First-principles data

rev-vdW-DF2 run on breakdown of CCCHCHCC already adsorbed on molybdenum (111) into CCHCHCC* and adsorbed C (remark: this method missed its lab check) finished: activation energy (Ea) relative to the adsorbed reactant state = 1.13 eV
RPBE//rev-vdW-DF2 run on CH3C(CH)CC(CH)CH3* → CH3C(C)CC(CH)CH3* + H* on Ru(10-11) finished: activation energy (Ea) relative to the adsorbed reactant state = 0.70 eV